DFT results

## LiCm(CO3)2 in No. 15
r²SCAN results
mean Bader atomic volume of lithium: 3.0 Å3
mean Bader volume per curium atom: 16.3 Å3
mean Bader atomic volume of carbon: 3.1 Å3
mean Bader atomic volume of oxygen: 13.8 Å3

## PuTiF7 in No. 4
r2SCAN+U results
mean Bader atomic volume of plutonium: 17.7 Å3
mean Bader atomic volume of titanium: 6.5 Å3
mean Bader atomic volume of fluorine: 15.2 Å3

## Hf2TaRu5Si2 in P4/mbm
r²SCAN results
mean Bader atomic volume of hafnium: 13.0 Å3
mean Bader atomic volume of tantalum: 13.7 Å3
mean Bader atomic volume of ruthenium: 18.6 Å3
mean Bader atomic volume of silicon: 10.0 Å3

## Sc6GeP2Se3 in No. 12
r²SCAN results
mean Bader atomic volume of scandium: 11.1 Å3
mean Bader atomic volume of germanium: 29.5 Å3
mean Bader atomic volume of phosphorus: 27.9 Å3
mean Bader atomic volume of selenium: 29.4 Å3

## Cs2La2PaS6 in No. 12
r2SCAN+rVV10 results
mean Bader atomic volume of cesium: 38.8 Å3
mean Bader atomic volume of lanthanum: 21.6 Å3
mean Bader atomic volume of protactinium: 20.5 Å3
mean Bader atomic volume of sulfur: 35.2 Å3

## In2V2O7 in Cm
r2SCAN+U results
mean Bader atomic volume of indium: 12.4 Å3
mean Bader atomic volume of vanadium: 7.8 Å3
mean Bader atomic volume of oxygen: 15.2 Å3

## Y2MgZn16 in No. 160
r²SCAN results
mean Bader atomic volume of yttrium: 16.6 Å3
mean Bader atomic volume of magnesium: 6.0 Å3
mean Bader atomic volume of zinc: 16.2 Å3

## C13H13BrN2O2 in No. 4
r2SCAN+rVV10 results
mean Bader atomic volume of carbon: 9.1 Å3
mean Bader atomic volume of hydrogen: 6.0 Å3
mean Bader atomic volume of oxygen: 15.5 Å3
mean Bader atomic volume of nitrogen: 18.0 Å3
mean Bader atomic volume of bromine: 35.3 Å3